compound, symmetry, case, method, remark, result
cobalt silicide CoSi2, Fm-3m, "randomly located carbon interstitial defects (C_i), 5.8 per 100 lattice sites, begun on the site that a DFT search chose", LDA on PBEsol geometries, the interstitials may not be on their most stable site, "ΔE per interstitial, started instead from the MLIP-selected site 0.24 eV; change in energy per interstitial if begun instead near sites of Co, with those atoms pushed between the sites 0.19 eV"
IrAl, Pm-3m, "Pt migration by the vacancy mechanism, on Al's site, paired with a vacancy of Al", RPBE on r2SCAN geometries, the same calculation in r2SCAN missed its lab check; may not be converged with the cell's size; an upper bound, Ea for diffusion at constant cv 2.65 eV
Ir(acac)(CO)2* = Ir(CO)2* + acac* on Ir(211) (O precoverage 7.7 nm⁻²), -, "1.82 nm² cell, acac: acetylacetonate", RPBE//rev-vdW-DF2, -, "TS energy vs. gas-phase reactant 2.54 eV; coverage-induced shift of the transition-state energy from its clean-surface value, both relative to the gas phase 4.59 eV"
the reaction Al(CH3)2Cl* → Al(CH3)Cl* + CH3* on Al-terminated Ni2Al3(10-11), -, -, RPBE//rev-vdW-DF2, -, Ea from the adsorbed reactant 0.26 eV; TS energy vs. gas-phase reactant -0.67 eV
C2 adsorbate on the Si/Ti-terminated Ti5Si3(0001) facet, -, -, optB88-vdW//rev-vdW-DF2, the same calculation in rev-vdW-DF2 missed its lab check; the program warned about an electronic state; an adsorbed atom has sunk below the surface, formation energy referenced to gas-phase CH4 and H2 0.86 eV
intermetallic AuAl2, Fm-3m, "suspended (110)-oriented film, 1.7 nm in thickness,, 8 atomic layers, 300 K, current along [1-10]", r2SCAN, not checked against measurements, ballistic electrical conductance per unit width with a rigid -0.2 eV shift of the Fermi level 15.2 G₀/nm; ballistic electrical conductance per unit width with a rigid -0.1 eV shift of the Fermi level 15.1 G₀/nm; ballistic electrical conductance per unit width with a rigid +0.1 eV shift of the Fermi level 14.6 G₀/nm; ballistic electrical conductance per unit width with a rigid +0.2 eV shift of the Fermi level 13.8 G₀/nm
anatase TiO2, I41/amd, "N on O's site, net spin 0 μB at charge +5 and 1 μB at charge +4", HSE06, "it has rearranged away from the named sites; one charge is never the lowest (negative U); the host also self-traps holes; from an extrapolated curve; such barriers missed their lab check, and real ones can be far lower", Marcus barrier for hole capture in charge state +4 0.10 eV
amorphous In-Zn mixed oxide with a molar In-to-Zn ratio of 1:2, -, "Zn atom (bonded to 4 O; 3.83 Å from the defect) at an O vacancy holding two H (charge 0; as two H on metals; the missing O was bonded to 2 In and 2 Zn; nearest metals In at 2.1 Å, Zn at 2.2 Å, Zn at 2.4 Å, In at 2.8 Å and Zn at 3.0 Å)", r2SCAN, such values missed their lab check; a learned potential made the glass; includes a lasting rearrangement of the glass, ⁶⁷Zn quadrupolar coupling constant C_Q -16.0 MHz; asymmetry parameter η of the electric field gradient tensor 0.88
a bilayer of MoSSe (Se-Mo-S from the bottom) on MoSSe (S-Mo-Se from the bottom) midway between AbA BcB and AbA CaC stacking, -, "at +2% biaxial strain, sites lettered from the bottom, anions in capitals", optB86b-vdW, not checked against measurements; sensitive to the choice of valence shells, total energy relative to the AbA BcB configuration 16.28 meV per unit cell; interlayer distance between facing atomic planes 3.306 Å
a shorted capacitor of tetragonal (P4mm) BaTiO3 (001) between Pt(001) electrodes, -, "17 cation planes thick, ending in TiO2, fcc Pt strained to fit the film, abrupt single-domain model, with Al in place of all the outermost cations at its top interface, polarized toward the top interface, reached by spontaneous reversal from the opposite polarity", RPBE on r2SCAN+rVV10 geometries, "not checked against measurements; carriers spilled into the film in r2SCAN+rVV10, so barriers and fields reflect a pinned band edge, not the interface", out-of-plane electric field Ez inside the film (negative if antiparallel to P) -1.4 MV/cm
"interstitial H near the Al2O3/InP(001) interface, the InP being In-terminated", -, "6.1 Å into the InP from interface 2, the lower cation-terminated (001) face of InP against Al2O3, bonded to 1 P at charge +1, bonded to 1 In at charge -1", HSE06, one site in one model; one charge is only metastable; this method missed its lab check; includes rebonding, vertical CTL from q = 0 to q = +1 with respect to the InP VBM 0.74 eV; reorganisation energy released in charge state +1 after vertical charge transition from 0 0.78 eV; mass-weighted structural difference between the equilibrium geometries in charge states +1 and 0 7.8 amu^½ Å
the aqueous cleavage of the Si-Si bond of Si(SiH3)(OH)2-SiH3 (a cluster model of silicon) by water, -, "1 further explicit water, in pure water, associative path", r2SCAN-D4/SMD//B3LYP-D4, this method missed its lab check, ΔG‡ at 25 °C (maximum rise in G from the reactants or any prior minimum) 106.7 kJ mol⁻¹; base-10 logarithm of the per-bond Eyring rate (s⁻¹) in neat water at 25 °C -5.9
gas-phase ligand exchange between ScBr3 and SiH2Cl2 to form ScHBr2 and SiHBrCl2, -, -, transition-state theory with Eckart tunneling on ωB97M-V//ωB97X-D3(BJ), "not checked against measurements; in ωB97M-V at 300 °C it's limited by the products' separation, so only an upper bound", high-pressure-limit log₁₀(reaction efficiency per collision) at 100 °C -16.7; high-pressure-limit log₁₀(reaction efficiency per collision) at 200 °C -12.9; high-pressure-limit log₁₀(reaction efficiency per collision) at 300 °C -10.5; high-pressure-limit log₁₀(reaction efficiency per collision) at 400 °C -9.5
a-Al2O3/β-Ga2O3(-201), -, Al atom (bonded to 4 O at 1.73 to 1.78 Å; 2.2 Å from the defect's centre; 2.9 Å into the amorphous Al2O3 from the interface) at an O vacancy (charge +2; 1.0 Å into the amorphous Al2O3 from the interface) in a stack, HSE06, one small model of the interface; the glass has partly ordered, ground-state intrinsic atomic orbital (IAO) charge on the aluminum atom 1.38 e
clean m-HfO2(-111), -, "surface Hf atom (bonded to 6 O, and to Cl of the adsorbate; 0.9 Å below the adsorbate-free surface's top heavy atom; one of 3 alike) beside intact adsorbed Si2Cl6, coverage 0.76 per nm²", r2SCAN on r2SCAN+rVV10 geometries, "at best metastable, as a reacted form is lower", "net Bader charge of the hafnium atom in the ground state 2.63 e; Q_Bader of Hf (final state, incl. core-hole charge) 2.75 e; full span of initial-state Hf 4f7/2 XPS shifts within the set of like atoms (highest − lowest) 0.07 eV"
SiH2Cl2 adsorbed on Ru/Si-terminated CsCl-type RuSi(110) precovered with 14.4 Si per nm², -, 0.97 nm² cell, optB88-vdW//rev-vdW-DF2, the same calculation in rev-vdW-DF2 missed its lab check on clean surfaces; an adsorbed state may be short-lived; it may split as it lands; it binds differently on the clean surface, adsorption energy relative to that on the clean surface (positive = destabilized) 1.04 eV
"InAs(110), clean surface", -, "band of the rock of CH3 bonded to Si (mixed with the antisymmetric Si-C stretch of CH3 bonded to Si; the 3rd highest in wavenumber of 3 such; 2 modes per cell) at the reacting site after the step SiMe3(NMe2) → SiMe3* + NMe2*, 1.6 nm² cell", r2SCAN+rVV10, the product may have lower forms, share of the assigned vibration in the band 73 %
wurtzite GaN, P63mc, "interstitial H next to interstitial N, net spin 0 μB at charge +2 and 1 μB at charge +1", DD-r2SCAN, the pair isn't bound at some charges, charge-state transition level (2+/+) referenced to the VBM 0.17 eV; charge-state transition level (2+/+) under the CBM 3.52 eV
O vacancy near the interfaces of HfO2 over SiO2 on Si(001), -, "1.8 Å into the amorphous HfO2 from interface 3, the second interface of SiO2 with HfO2, at a site bonded to 3 Hf", r2SCAN, one site in one model; shallow levels aren't counted; a lower structure may be missing, ground-state charge state in the p-type limit (EF at the Si VBM) 2 e; stable charge state at the Si CBM 1 e
product complex of the gas-phase protolysis Cu(P(CH3)3)Cp + N2H4 → Cu(P(CH3)3)(NH2NH) + CpH, -, singlet, ωB97X-D3(BJ), -, H–C separation for the bond created by the reaction 1.10 Å; bond order (Mayer) of the H–C bond formed on going from reactants to products 0.91
a-InGaZnO (In:Ga:Zn = 1:4:1), -, "O atom (neighbours Ga at 1.85 Å (which has 4 O), Ga at 1.87 Å (4 O), Ga at 1.91 Å (5 O); 2.41 Å from the defect) at an O vacancy (charge +2; the missing O was bonded to 1 In and 3 Ga; nearest metals Ga at 2.1 Å, Ga at 2.2 Å, Ga at 2.3 Å, In at 2.5 Å and Ga at 3.1 Å)", HSE06 ΔSCF on r2SCAN geometries, "not checked against measurements; a learned potential made the glass; includes a lasting rearrangement of the glass; without the cell's charged background, about 0.2 eV higher per unit of positive charge", O 1s core-level shift (CLS) from the mean O binding energy in the pristine film 0.72 eV
SiCl(CH3)3 + CH3SH → Si(CH3)3(SCH3) + HCl (gas-phase protonolysis), -, -, PW6B95-D3(BJ)//ωB97X-D3(BJ), -, ΔH of reaction at 298 K 49.6 kJ mol⁻¹
α-cristobalite SiO2(101) with 4.9 single silanols per nm², -, "band of the Hf-O stretch of OH bonded to Hf (mixed with the bend of OH bonded to Hf; the lower in wavenumber of 2 such; one mode per cell) at the reacting site before the step O-Hf(C5H5)(OH)2* + H2O → O-Hf(OH)3* + CpH (earlier: HfCp(NMe2)3 binds at O-H and loses NMe2 as HNMe2, then H2O replaces the grafted group's NMe2 with OH, releasing HNMe2 (twice)), 1.6 nm² cell", rev-vdW-DF2, -, d_avg of the bonds involved in the stretching mode 1.992 Å
Ni incorporated on the Ti sublattice where C54-type TiSi2(001) coherently joins O-terminated low-quartz SiO2(0001), -, "one solute atom per 0.59 nm², matched at 1:1 surface cells, rotated by 0.1°, SiO2 strained by -2.9% and -3.4%, with a the shortest axis and c the longest", r2SCAN, "not checked against measurements; an idealized interface, with no sites tried inside the SiO2", "minimum segregation energy over all sites, relative to a substitutional site in bulk TiSi2 (negative if bound) -1.38 eV"